According to r²SCAN-D4//ωB97X-D3(BJ), the gas-phase reaction WCl5 + SiH(NH2)3 → WHCl4 + SiCl(NH2)3 (second reactant: a molecular model of a hydride on nitride; surface modeled: silicon nitride) (remark: not checked against measurements; another of the model's groups binds in the highest saddle, which may lie too low; strong spin-orbit coupling is left out) has a Δ‡H at 298 K (doublet PES, referenced to separated reactants) of 14.3 kJ mol⁻¹.

At the r²SCAN-D4//ωB97X-D3(BJ) level, the gas-phase ligand exchange Si(CH3)3(N(CH3)2) + BH3 → SiH(CH3)3 + BH2N(CH3)2 (remark: not checked against measurements) shows an activation enthalpy ΔH‡ at 298 K for the singlet pathway from isolated reactants of -45.8 kJ mol⁻¹.

According to ωB97M-V//ωB97X-D3(BJ), the bimolecular gas-phase abstraction step CH3 + MoOF4 → CH3F + MoOF3 (remark: this method missed its lab check on activation energies) has a Δ‡H at 298 K (doublet PES, referenced to separated reactants) of 41.3 kJ mol⁻¹.

According to ωB97M-V, the gas-phase reaction SbBr3 + NH3 → SbBr2(NH2) + HBr (remark: not checked against measurements; the saddle lies below the separated products; the barrier from the reactants' complex may be much higher) has a H_TS − ΣH(separated reactants) at 298 K, one step of 54.6 kJ mol⁻¹, a ΔG^‡ at 298 K, 1 bar for one step, referenced to isolated reactants of 96 kJ mol⁻¹, a ΔG^‡ at 500 K, 1 bar for one step, referenced to isolated reactants of 125 kJ mol⁻¹, a ΔG^‡ at 700 K, 1 bar for one step, referenced to isolated reactants of 153 kJ mol⁻¹ and a S(TS) − ΣS(separated reactants) at 298 K and 1 bar, one step of -138 J/(mol K).

According to ωB97M-V//PBE0-D3(BJ), the gas-phase reaction PH2(vinyl) → PH + C2H4 (remark: not checked against measurements; spin-contaminated; the products need a change of spin) has a ΔH‡ (298 K), one step of 221.2 kJ mol⁻¹, a ΔG^‡ for one step at 298 K, 1 bar of 221 kJ mol⁻¹, a ΔG^‡ for one step at 500 K, 1 bar of 220 kJ mol⁻¹ and a ΔG^‡ for one step at 700 K, 1 bar of 220 kJ mol⁻¹.

At the PBE0-D3(BJ)//ωB97X-D3(BJ) level, the gas-phase addition RuO4 + NH3 → RuO2(NH2O)(OH) (remark: not checked against measurements; part of the path wasn't followed, so the barrier may be higher) shows an activation enthalpy ΔH‡ at 298 K for the singlet pathway from isolated reactants of 73.8 kJ mol⁻¹.

At the PBE0-D3(BJ)//ωB97X-D3(BJ) level, the gas-phase addition WOF4 + SiH2Cl2 → W(SiH2ClO)ClF4 (remark: not checked against measurements) shows an activation enthalpy ΔH‡ at 298 K for the singlet pathway from isolated reactants of 71.0 kJ mol⁻¹.

According to CCSD(T)//PBE0-D3(BJ), the gas-phase reaction SiH3(NsBu2) → SiH(NsBu2) + H2 (remark: the same calculation in ωB97M-V missed its lab check) has a ΔH‡ (298 K), one step of 250.3 kJ mol⁻¹.

According to r²SCAN-D4//ωB97X-D3(BJ), the gas-phase reaction Si(CH3)3(N(CH3)2) + Si(OCH3)(OSiH3)3 → Si(CH3)3(OSi(OSiH3)3) + N(CH3)3 (second reactant: a molecular model of a methoxy group; surface modeled: silica) (remark: not checked against measurements) has an activation enthalpy ΔH‡ at 298 K for the singlet pathway from isolated reactants of 235.2 kJ mol⁻¹.

At the r²SCAN-D4//PBE0-D3(BJ) level, the gas-phase reaction TaI5 + HF → TaFI4 + HI (remark: not checked against measurements; the barrier from the reactants' complex may be much higher) shows a H_TS − ΣH(separated reactants) at 298 K, one step of -8.8 kJ mol⁻¹.

At the ωB97M(2)//PBE0-D3(BJ) level, the gas-phase reaction Sr(C5Me5)2 + NH3 → Sr(C5Me5)(NH2) + C5Me5H (remark: not checked against measurements; the saddle lies below the separated products; the barrier from the reactants' complex may be much higher) shows a H_TS − ΣH(separated reactants) at 298 K, one step of 62.8 kJ mol⁻¹.

At the r²SCAN-D4//PBE0-D3(BJ) level, the gas-phase reaction TaF4(NEt2) → TaF4(NHEt) + C2H4 (remark: not checked against measurements) shows a ΔH‡ (298 K), one step of 268.5 kJ mol⁻¹.

At the ωB97M-V//PBE0-D3(BJ) level, the gas-phase reaction InH2(NHtBu) → InH + tBuNH2 (remark: not checked against measurements) shows a ΔH‡ (298 K), one step of 208.3 kJ mol⁻¹, a ΔG^‡ for one step at 298 K, 1 bar of 207 kJ mol⁻¹, a ΔG^‡ for one step at 500 K, 1 bar of 207 kJ mol⁻¹ and a ΔG^‡ for one step at 700 K, 1 bar of 207 kJ mol⁻¹.

According to PW6B95-D3(BJ)//ωB97X-D3(BJ), the gas-phase ligand exchange Pt(CH3)2(CO)2 + SiH2Cl2 → Pt(CH3)Cl(CO)2 + SiH2ClCH3 (remark: not checked against measurements; part of the path wasn't followed, so the barrier may be higher) has an activation enthalpy ΔH‡ at 298 K for the singlet pathway from isolated reactants of 155.7 kJ mol⁻¹.

At the r²SCAN-D4//PBE0-D3(BJ) level, the gas-phase reaction Ir(allyl)(C2H4)2 + NH3 → Ir(NH2)(C2H4)2 + propene (remark: not checked against measurements; the saddle lies below the separated products; the barrier from the reactants' complex may be much higher) shows a H_TS − ΣH(separated reactants) at 298 K, one step of 98.3 kJ mol⁻¹.

At the PW6B95-D3(BJ)//ωB97X-D3(BJ) level, the gas-phase addition Mo((CH3)3CN)2(N(CH3)2)2 + H2 → MoH((CH3)3CNH)((CH3)3CN)(N(CH3)2)2 (remark: not checked against measurements) shows an activation enthalpy ΔH‡ at 298 K for the singlet pathway from isolated reactants of 155.8 kJ mol⁻¹.

At the ωB97M-V//PBE0-D3(BJ) level, the gas-phase reaction InCp + HF → InF + CpH (remark: not checked against measurements; the barrier from the reactants' complex may be much higher) shows a H_TS − ΣH(separated reactants) at 298 K, one step of 23.8 kJ mol⁻¹, a ΔG^‡ at 298 K, 1 bar for one step, referenced to isolated reactants of 61 kJ mol⁻¹, a ΔG^‡ at 500 K, 1 bar for one step, referenced to isolated reactants of 88 kJ mol⁻¹ and a ΔG^‡ at 700 K, 1 bar for one step, referenced to isolated reactants of 115 kJ mol⁻¹.

According to ωB97M-V//PBE0-D3(BJ), the gas-phase reaction B(tBu)Cl2 → BHCl2 + Me2C=CH2 (remark: this method missed its lab check) has a ΔH‡ (298 K), one step of 167.8 kJ mol⁻¹, a ΔG^‡ for one step at 298 K, 1 bar of 173 kJ mol⁻¹, a ΔG^‡ for one step at 500 K, 1 bar of 177 kJ mol⁻¹ and a ΔG^‡ for one step at 700 K, 1 bar of 181 kJ mol⁻¹.

According to PW6B95-D3(BJ)//ωB97X-D3(BJ), the gas-phase reaction Rh(CH2CHCH2)3 + HCl → Rh(CH2CHCH2)2Cl + CH3CHCH2 (remark: the same calculation in ωB97M-V missed its lab check on activation energies) has an activation enthalpy ΔH‡ at 298 K for the singlet pathway from isolated reactants of 35.1 kJ mol⁻¹.

According to ωB97M-V//PBE0-D3(BJ), the gas-phase reaction RuF3 + SiH4 → RuHF2 + SiH3F (remark: not checked against measurements; the reactants first form a complex; oxidative addition wasn't searched) has a H_TS − ΣH(separated reactants) at 298 K, one step of -35.4 kJ mol⁻¹, a ΔG^‡ at 298 K, 1 bar for one step, referenced to isolated reactants of 6 kJ mol⁻¹, a ΔG^‡ at 500 K, 1 bar for one step, referenced to isolated reactants of 35 kJ mol⁻¹ and a ΔG^‡ at 700 K, 1 bar for one step, referenced to isolated reactants of 64 kJ mol⁻¹.

According to ωB97M-V//ωB97X-D3(BJ) (ωB97X-V for some structures), the gas-phase reaction MoOCl4 + cyclo[CH2SiH2CH2SiH2] → MoO(CH2SiH2CH2SiH2Cl)Cl3 (second reactant: a molecular model of a carbosilane ring of two Si; surface modeled: a low-k organosilicate) (remark: not checked against measurements) has an activation enthalpy ΔH‡ at 298 K for the singlet pathway from isolated reactants of 105.8 kJ mol⁻¹.

At the r²SCAN-D4//ωB97X-D3(BJ) level, the homogeneous gas-phase silylation step GeCl4 + SiHCl3 → GeCl3SiCl3 + HCl (remark: not checked against measurements) shows an activation enthalpy ΔH‡ at 298 K for the singlet pathway from isolated reactants of 238.7 kJ mol⁻¹.

At the r²SCAN-D4//PBE0-D3(BJ) level, the gas-phase reaction ZrCp2Cl2 + H2O → ZrCpCl2(OH) + CpH (remark: not checked against measurements; the barrier from the reactants' complex may be much higher) shows a H_TS − ΣH(separated reactants) at 298 K, one step of 69.6 kJ mol⁻¹.

According to PW6B95-D3(BJ)//ωB97X-D3(BJ), the vapor-phase oxidative addition (OA) step RhCl(PF3)2 + NH3 → RhH(NH2)Cl(PF3)2 (remark: the same calculation in ωB97M-V missed its lab check on activation energies) has an activation enthalpy ΔH‡ at 298 K for the singlet pathway from isolated reactants of 55.7 kJ mol⁻¹.